First-principles data

formula; system; functional; remark; (+3/+4) charge transition level above the VBM [eV]
an extra V atom in amorphous Si3N4; mean over cells' lowest sites; r2SCAN+rVV10 on r2SCAN geometries; "not checked against measurements; a learned potential made the glass; the guest binds to a flaw of the glass in some cells; charge or spin leaves the guest in some cells; inside a band"; -0.78